Simulation summary

formula; symmetry; case; theory; result; experimental value
C2 O5 Tl2; C2/c; -; evGW0 from PBE; evGW0 direct band gap 5.71 eV; -
chalcopyrite CaGeN2; -; -; r²SCAN; "D_calc 4.45 g/cc; cohesive energy 4.68 eV/atom"; -
epsilon-Au3In; -; (0 0 1)-oriented surface; r2SCAN+rVV10; surface energy 0.9 J/m^2; -
Re1 Tc1 Zr2; Fm-3m; (1 1 1)-oriented surface; r2SCAN+rVV10; surface energy 2.8 J/m^2; -
K1 P2 Pt2; C2/m; -; r²SCAN; "D_calc 7.41 g/cc; cohesive energy 4.42 eV/atom; D(EF) 0.279 per eV per atom"; -
N1 Y1; P63/mmc; -; r²SCAN; ΔEf -1.6 eV/atom; N1 Y1 (fcc, Fm-3m): formation enthalpy = -71.5 kcal/mol (298 K)
H8 La8 Na1 S6; R-3m; along: 0 0 1; r²SCAN; "theoretical tensile strength 11.7 GPa; strain at ultimate tensile strength (UTS) 17 %"; -
CsRb2BN2; I4/mmm; -; HSE; calculated direct gap Eg^dir 2.68 eV; -
Ba2 Sb1; I4/mmm; (0 0 1)-oriented surface; r2SCAN+rVV10; surface energy 0.5 J/m^2; -
NC–Si(NH)–O–Si–Br dimers at +1% strain; -; -; r2SCAN ΔSCF with a full core hole; "ΔBE(N 1s) -0.78 eV; Si 2p CLS (left atom) 1.70 eV; Si 2p CLS (right atom) 1.60 eV"; -
F6 Sr2 Zn1; C2/c; -; r²SCAN; magnetization M 0.0 μB per atom; -
Ba1 Be1 O5 Y2; I4/mcm; -; TASK; calculated direct–fundamental bandgap difference (TASK) 0.04 eV; -